DFT results

We ran rev-vdW-DF2//r²SCAN+rVV10 on the reaction PH2C(CH3)3(g) → PHC(CH3)3* + H* (dissociative adsorption; PHC(CH3)3 goes to the Ge rest atom and H to the Ge adatom) at an adatom and the nearest rest atom (bare Ge and bare Ge) on clean Ge(111)-2x2, adatom model (cell cross-section 1.66 nm² parallel to the surface) (remark: not checked against measurements) and found that its E_ads before reaction (negative = bound) is -0.61 eV and its overall reaction energy, from the separated reactants to the product is -0.73 eV.